First-principles data

PBE gives MnFe2SiO6 (space group P-1) a density of 4.44 g cm⁻³, an energy relative to competing phases of 70 meV atom⁻¹ and a cohesive energy (E_coh) of 5.43 eV per atom.
PBEsol predicts that Na₂PbPt (space group P6₃/mmc, No. 194) has a net magnetization of 0.00 μB per atom.
PBE predicts that HfMo₄Si₃ (space group I4/mcm, No. 140) has a calculated VBM–CBM gap of 0.00 eV.
r²SCAN+rVV10 predicts that MnNb2S4 (space group Pc) has a maximum magnetic moment on an individual atom of 4.14 μB and a FM stabilisation energy against the most favourable competing order of -35 meV per magnetic atom.
LDA against the same mixture predicts that Br₆Cs₂Th (space group Fm3̄m, No. 225) (compare: mixture) has an E(compound) − E(competing-phase mixture) in DFT-LDA of -39 meV atom⁻¹.
r²SCAN+U predicts that CuZnTi2O6 (space group Pc) (remark: the magnetic order is undecided) has a maximum magnetic moment on an individual atom of 0.66 μB, a Js of 0.11 T and a FM stabilisation energy against the most favourable competing order of -0.1 meV per magnetic atom.
r²SCAN gives F₆Hg₂Rb (space group P4/m, No. 83) a K0 of 14 GPa.
r²SCAN gives LuNa₃O₅Sn (space group C2/m, No. 12) (gap: HSE06, wavelength: 589, thickness: 500) a calculated Kane energy parameter of the lowest vertical band-to-band transition of 2.47 eV.
r²SCAN+U predicts that LuVF6 (space group Imma) has a formation energy per atom of -3.74 eV per atom.
PBEsol+DMFT at 1200 K, paramagnetic predicts that CoB2O4 (space group C2/c) (double counting: following, kelvin: 1200) has a max. long-lived local moment mz (DMFT, PM phase) of 2.9 μB and a largest unscreened (instantaneous) local moment along one axis within DMFT of 2.91 μB.
HSE06 gives 1T-Ta2CS2 (space group P-3m1) a calculated VBM–CBM gap of 0.00 eV.
r²SCAN gives AgF₆Tl (space group R3̄, No. 148) a volume per atom of 14.4 A^3/atom.